(111)-oriented silicon in which every top surface atom carries one H atom, etch step (*Si)3Si(CH3) + HF(g) → (*Si)2SiF(CH3) + *SiH (HF breaking the Si-Si back bond), 1.15 nm² slab model | transition-state theory on HSE06-D3(BJ)//r²SCAN+rVV10 (remark: r2SCAN+rVV10 missed its lab check on barriers; a lower path may exist) | log base 10 of the number of barrier crossings per second per open site from the gas at 25 °C and 1 Torr: -30.8 | log base 10 of the number of barrier crossings per second per open site from the gas at 250 °C and 1 Torr: -16.3 | log base 10 of the number of barrier crossings per second per open site from the gas at 600 °C and 1 Torr: -8.5 | log10 of the rate constant in s⁻¹ for reaction from the adsorbed state at 25 °C: -24.6
the reaction HCHO* → HCO* + H* on Ru(0001) precovered with 1.3 hfac per nm², 1.59 nm² cell, hfac: hexafluoroacetylacetonate | optB88-vdW//rev-vdW-DF2 (remark: the same calculation in rev-vdW-DF2 missed its lab check on clean surfaces' barriers) | activation energy from the adsorbed reactant: 0.20 eV | transition-state energy relative to the separately adsorbed products: 0.53 eV